Computed values

When Cu diffusing by the vacancy mechanism in tungsten disilicide (WSi2) (I4/mmm) (substitutional on the W site, paired with V_W) is calculated with r2SCAN (remark: not checked against measurements; an upper bound; activation energies built on it missed their lab check), the migration barrier within the (001) plane is 7.07 eV, the upper limit on the migration energy for diffusion in all three dimensions is 7.51 eV and the peak energy of the highest impurity–vacancy exchange step, measured from the most strongly bound impurity–vacancy pair is 2.39 eV.
We ran harmonic transition-state theory on optB88-vdW//rev-vdW-DF2 on CH3C(CH)OH* → CH3C(CH)O* + H* on Mo(110) (remark: the same calculation in rev-vdW-DF2 missed its lab check on barriers) and found that its base-10 logarithm of the forward reaction rate constant in s⁻¹ at 200 °C is 9.5, its base-10 logarithm of the forward reaction rate constant in s⁻¹ at 300 °C is 10.2, its base-10 logarithm of the forward reaction rate constant in s⁻¹ at 400 °C is 10.7 and its lg(k_rev/s⁻¹) at 300 °C, site-normalised, unit coverages is 0.1.
When an O atom (bonded to 3 Al at 1.78 to 2.01 Å and 1 Hf at 2.66 Å; 2.4 Å from the defect's centre; 1.5 Å into the amorphous Al2O3 from the interface) at an O vacancy (charge 0; 0.3 Å into the amorphous Al2O3 from the interface) in a stack of amorphous HfO2 on amorphous Al2O3 is calculated with HSE06 ΔSCF (remark: atoms' shifts narrowly missed their lab check; one small model of the interface; the band offset between the layers probably has the wrong sign), the O 1s core-level shift with respect to the mean binding energy in the interior of a-HfO2 without the defect is 1.04 eV.
When gaseous PO(OMe) (name: methoxooxophosphorus) is calculated with ωB97X-D3(BJ), the zero point energy (ZPE) is 1.274 eV, the harmonic wavenumber of the lowest-frequency vibration is 66 cm-1 and the maximum harmonic wavenumber ν̃_max is 3182 cm-1.
We ran HSE06 ΔSCF on r²SCAN+rVV10 geometries on a surface Si atom (bonded to 3 Si, and to Si of the adsorbate; 0.3 Å below the adsorbate-free surface's top heavy atom) beside reacted SiHCl3 (split into Cl2HSi (on Si) and Cl (on Si)) on bare Si(100), with buckled dimers (p(2×2)) (coverage 0.85 per nm²) (remark: its lab check passed, but had no case like this; other products may be lower) and found that its Si 2p3/2 binding energy (referenced to the vacuum level of the adsorbate-free surface, calibrated to one measured line) is 104.54 eV and its silicon 2p3/2 core-electron binding energy shift (ΔCEBE) from the same level in the substrate is 0.24 eV.
We ran r²SCAN ΔSCF on an Ir atom occupying a Si lattice site (Ir(Si)) in β-silicon nitride (charge +1, atom: Si with 4 N at 1.70 to 1.76 Å, 2.9 Å from the defect) (remark: such values missed their lab check; the frozen core may make Si's shifts 10 to 20% too large) and found that its Si 2p binding energy shift with respect to the pristine bulk is 0.67 eV, its initial-state component of the silicon 2p XPS chemical shift, referenced to the defect-free host is 0.76 eV and its core-hole screening component of the silicon 2p XPS chemical shift vs. the defect-free crystal is -0.09 eV.
When a surface O atom (bonded to Si, and to Si of the adsorbate; 0.1 Å above the adsorbate-free surface's top heavy atom) beside the adsorbed product of the step O-SiMe2(NMe2)* + iPrOH → O-SiMe2(OiPr)* + HNMe2 (earlier: SiMe2(NMe2)2 binds at O-H and loses NMe2 as HNMe2) on α-cristobalite SiO2 (101) with silanol number α_OH = 4.9 nm⁻² (single silanols) (0.61 nm⁻² coverage) is calculated with r²SCAN+rVV10 (remark: the product may have lower forms), the O–Si bond length is 1.60 Å and the oxygen–silicon bond distance to the adsorbate is 1.62 Å.
We ran PBE0-D3(BJ)//ωB97X-D3(BJ) on the gas-phase ligand exchange TiBr4 + SiH2I2 → TiBr3I + SiH2BrI (remark: not checked against measurements) and found that its enthalpy of activation at 298 K (singlet pathway, from separated reactants) is 86.5 kJ/mol.
When the (4 3 -1)-oriented surface of molybdenum disilicide (MoSi2) (C11b structure, unreconstructed, vicinal to (110), second lowest-energy edge termination in PBEsol at midway chemical potentials, whose least coordinated atom is Si with 5 neighbours, with 1 more Si atom per period than the crystal and its terraces would have) is calculated with RPBE on rescaled PBEsol geometries (remark: not checked against measurements), the workfunction is 4.4 eV.
We ran HSE06 on r²SCAN geometries on an In atom (bonded to 6 O; 2.60 Å from the defect) at interstitial H (charge -1; as a hydroxyl; nearest metals In at 2.6 Å, In at 2.6 Å, Zn at 2.7 Å, In at 2.7 Å and Zn at 2.7 Å) in amorphous In-Zn oxide (In:Zn = 1:1) (remark: such values missed their lab check, which had only other elements; a learned potential made the glass; the structure isn't a minimum in HSE06; it may ionize in a larger cell; metals trap two of the electrons, and in HSE06 such forms are almost never as stable as charge +1; includes a lasting rearrangement of the glass) and found that its ¹¹⁵In C_Q is 111 MHz.
We ran HSE06 on Mo on Zr's site in free-standing monolayer 1T-ZrS2 (remark: not checked against measurements) and found that its formation energy when neutral (from bcc Mo and hcp Zr) is 4.03 eV.
We ran ωB97X-D3(BJ) on gaseous [AlH3]2 (name: aluminium trihydride dimer) and found that its R_Al–Al is 2.583 Å and its minimum internuclear distance r_min(Al–H) is 1.574 Å.